First-principles data

compound, symmetry, system, method, remark, ⁴⁵Sc isotropic hfc constant [MHz], axial ⁴⁵Sc HFC parameter b (A∥ = A_iso + 2b) [MHz]
o-hafnium dioxide, No. 29, "substitutional scandium on the hafnium site (Sc_Hf), charge +1, spin 1, about C1 symmetry, nucleus: Sc with 7 O at 2.08 to 2.28 Å, part of the defect, 2.15 Å from the atom with the most spin", PBEsol on HSE06 geometries, "transition-metal guests' couplings missed their lab check; a lower, rearranged state exists; the electron may be partly the host's own", -8.23, 0.35